an O vacancy with added S near the interface of amorphous SiO2 on amorphous InGaZnO4, 6.4 Å into the amorphous InGaZnO4 from interface 1 / HISS (remark: one site in one model; includes a wider rearrangement of the stack; an unsure charge correction; the same calculation in HSE06 missed its lab check) / trap energy E<sub>T</sub> − E<sub>V</sub> for the +4/0 transition, with respect to the a-InGaZnO<sub>4</sub> valence band: 2.53 eV